Compound & Space group & Theory & Remark & Alloy formation enthalpy from the I41/a parent compounds BiNbO4 and YNbO4 [meV per atom] \\
\hline
tetragonal Nb2BiYO8 & I-4 & SCAN+rVV10 & doubtful: it includes the strain energy of another functional's geometry & 4.064 \\